Simulation summary

DFT-PBE predicts that Y2ScInAl8N12 (space group Cm, no. 8) (remark: doubtful: it includes the strain energy of another functional's geometry) has a mixing enthalpy with respect to Cm YScAl4N6 and Cm YInAl4N6 of -1.531 meV atom⁻¹.